First-principles data

| Crystal | Space group | System | Functional | Remark | Result |
|---|---|---|---|---|---|
| Sc2TeO6 | P321 | - | r2SCAN+rVV10 | - | electron density-of-states effective mass 0.97 mₑ; DOS effective mass m<sub>d</sub>* for holes 11.96 mₑ; smallest splitting between the lowest and next conduction bands near the conduction band minimum 0.32 eV; smallest principal value of the conduction-band effective mass tensor 0.82 mₑ; largest principal value of the conduction-band effective mass tensor 1.49 mₑ; energy of the lowest opposite-spin conduction state above the conduction band minimum 0.00 eV |
| Sr<sub>2</sub>Ru<sub>3</sub>O<sub>12</sub> | C2/c, no. 15 | - | r²SCAN | the magnetic order is undecided | max. atomic moment 0.62 Bohr magnetons; μ_0M_s 0.00 T; FM stabilisation energy against the most favourable competing order -3.5 meV per magnetic atom |
| Ti6N7 | P-3m1 | (0001) surface | r²SCAN | - | r2SCAN energy change on adsorption of H<sub>2</sub>O without dissociation -0.13 eV |
| La<sub>2</sub>BC | C2/m, no. 12 | (40-1) surface plane | r²SCAN | - | surface formation energy 0.72 J m-2 |
| BaAc3Cu2N4 | Amm2 | compare: mixture | PBEsol against the same mixture relaxed again | - | ΔE vs. competing-phase mixture (PBEsol) -12 meV/atom |
| Mg<sub>2</sub>ZnTeO<sub>6</sub> | Pna2<sub>1</sub>, no. 33 | - | r2SCAN+rVV10 | - | shear elastic modulus 62 GPa; Young's modulus 163 GPa |
| LiGeSiN<sub>3</sub> | Cc, no. 9 | - | r2SCAN+rVV10 | - | calculated E<sub>g</sub>^dir 4.84 eV |
| Au2InGaO4 | P-3m1 | - | HSE06 | - | cell volume per atom 13.4 Å³ per atom |
| PbBi | Cmcm | (010) surface | optB86b-vdW | - | work function 4.30 eV |
| La2AsP | R-3m | - | r2SCAN+rVV10 | - | net spin moment 0.00 Bohr magnetons per atom |
| K<sub>8</sub>Sc<sub>9</sub>Zr<sub>18</sub>O<sub>18</sub>N<sub>18</sub> | Cm, no. 8 | - | r²SCAN | - | calculated density 5.19 g/cm3; ΔE vs. competing phases 14 meV/atom; cohesive energy 6.49 eV/atom; D(E<sub>F</sub>) 0.06 per eV per atom |
| SrNd2Al2O7 | I4/mmm | - | HSE06 | - | formation energy from the elements -3.31 eV/atom |
| GaAl(BO<sub>3</sub>)<sub>2</sub> | Cc, no. 9 | - | r²SCAN | - | shear elastic modulus 38 GPa; Young's modulus 96 GPa |
| LaAs2 | P21/c | - | HSE06 | - | calculated E<sub>g</sub>^dir 1.22 eV; calculated E<sub>g</sub>^SOC 0.38 eV |
| NaTb<sub>2</sub>Mg<sub>2</sub>Nb<sub>3</sub>B<sub>12</sub> | P-6m2, no. 187 | - | r2SCAN+rVV10 | 4f moments left out | net spin moment 0.00 Bohr magnetons per atom |
| Zr<sub>15</sub>GeO<sub>32</sub> | I-42m, no. 121 | (110) surface plane | r²SCAN | - | surface formation energy 1.55 J m-2 |